An O atom (bonded to 3 In and 1 Zn; 3.33 Å from the defect) at an O vacancy (charge +2; the missing O was bonded to 1 In, 1 Ga and 1 Zn; nearest metals Zn at 2.3 Å, In at 2.6 Å, Ga at 2.7 Å, Zn at 3.2 Å and In at 3.4 Å) in InGaZnO4 in the amorphous phase was studied in HSE06 on r²SCAN geometries (remark: such values missed their lab check; a learned potential made the glass), where its quadrupole coupling C_Q of ¹⁷O equals 4.69 MHz.
Carbon on the silicon site in alpha-quartz silicon(IV) oxide (charge 0, C2 symmetry, local vibrational mode: the highest of 6, in a phonon gap) was studied in r²SCAN (remark: its lab check passed, but had no case like this), where its isotope shift of the harmonic wavenumber (¹³C in place of ¹²C at the defect's C) equals -17.4 cm-1.